{"compound": "Sr2Cu3Si5", "space_group": "Ibam, No. 72", "method": "r2SCAN meta-GGA", "electrons per atom (filled shells, Cu 3d)": 9.7, "band centre from the Fermi level (filled shells, Cu 3d) [eV]": -3.73, "electrons per atom (filled shells, Si 3p)": 3.2, "band centre from the Fermi level (filled shells, Si 3p) [eV]": -3.51}
{"compound": "C13H13BrO3", "space_group": "Cc, No. 9", "method": "r²SCAN+rVV10", "mean electron mass [m_e]": 4.30}
{"compound": "K3Pu2HfSe6", "space_group": "C2/m, No. 12", "method": "r²SCAN+rVV10", "site moments (Pu) [μB]": 5.06, "site moments (Hf) [μB]": 0.14}
{"compound": "Tl3Mg2PaS6", "space_group": "C2/m, No. 12", "method": "r²SCAN shifted to the HSE06 gap", "refractive index at 589 nm (along b)": 2.78, "refractive index at 589 nm (along a)": 2.79, "refractive index at 589 nm (perpendicular to the ab plane)": 2.98}
{"compound": "(H3O)K(HSO4)2", "space_group": "P2_1/c, No. 14", "method": "r²SCAN shifted to the HSE06 gap", "onset of direct absorption at 1 per μm [eV]": 8.87, "calculated onset above band gap [eV]": 1.33, "onset of direct absorption at 10 per μm [eV]": 9.75, "direct absorption at 589 nm [per μm]": 0.00, "efficiency of an ideal solar cell 0.5 μm thick by direct absorption [%]": 0.0}
{"compound": "Er2Ni2Ga", "space_group": "Immm, No. 71", "method": "r2SCAN meta-GGA", "resistivity times mean free path along worst axis [×10⁻¹⁶ Ω m²]": 27.6}
{"compound": "Ga5Sn", "space_group": "Cmmm", "method": "r2SCAN meta-GGA", "states at Fermi level with spin-orbit coupling [per eV per atom]": 0.35}
{"compound": "NaAgZrTe3", "space_group": "P2_1/m, No. 11", "method": "r2SCAN meta-GGA", "r2SCAN gap without the coupling [eV]": 0.22}
{"compound": "InCmS3", "space_group": "Pmc2_1, No. 26", "method": "HSE06 hybrid DFT", "calculated least direct gap [eV]": 2.34, "calculated band gap with spin-orbit coupling [eV]": 2.30}
{"compound": "Mn2BrCl4", "space_group": "Fdd2, No. 43", "method": "r²SCAN+U+rVV10", "quadrupole coupling size (Br) [MHz]": 220, "highest NQR line (Br) [MHz]": 115}
{"compound": "Ni5ZnAl6", "space_group": "Cmmm, No. 65", "method": "r2SCAN meta-GGA", "mean Bader basin volume (Ni) [Å³]": 18.2, "mean Bader basin volume (Zn) [Å³]": 16.6, "mean Bader basin volume (Al) [Å³]": 6.4}
{"compound": "Cs3PaSn2Te6", "space_group": "C2/m", "method": "r²SCAN+rVV10", "energy of formation [eV/atom]": -0.95}
{"compound": "MoSi", "space_group": "P4/nmm, No. 129", "method": "r2SCAN meta-GGA", "electrons per atom (filled shells, Mo 4d)": 5.4, "band centre from the Fermi level (filled shells, Mo 4d) [eV]": -2.79, "electrons per atom (filled shells, Si 3p)": 2.6, "band centre from the Fermi level (filled shells, Si 3p) [eV]": -4.32}
{"compound": "C24H20Cl2N4", "space_group": "P-1, No. 2", "method": "r²SCAN+rVV10", "distance to the next valence band [eV]": 0.04}
{"compound": "Ba3Eu2Si2N6", "space_group": "C2/c, No. 15", "method": "r2SCAN meta-GGA", "energy above hull [meV/atom]": 16, "cohesive energy [eV/atom]": 4.93, "density [g/cm³]": 6.13}
{"compound": "Sr2BiNiO6", "space_group": "I4/m, No. 87", "method": "r²SCAN+U shifted to the HSE06 gap", "calculated onset above band gap [eV]": 0.92, "onset of direct absorption at 10 per μm [eV]": 1.87, "direct absorption at 589 nm [per μm]": 24, "efficiency of an ideal solar cell 0.5 μm thick by direct absorption [%]": 10.2}